First-principles data

formula; symmetry; system; method; formation energy [eV/atom]
hexagonal YPd3Ga2; No. 191; -; DFT-r2SCAN; -0.80
LuAuAl; P-6m2; no spin; DFT-r2SCAN; -0.80
perovskite ErCrO3; -; -; r2SCAN+U; -3.28
tetragonal Li2CaMgBi2; No. 115; -; DFT-r2SCAN; -0.68
trigonal Sc2Pt5In4; No. 156; -; DFT-r2SCAN; -0.89
orthorhombic Na6MgSeS3; No. 36; -; DFT-r2SCAN; -1.35
tetragonal Li2PbGeS4; No. 121; -; r2SCAN+rVV10; -0.96
La2CTe; R-3m; -; r2SCAN+rVV10; -0.99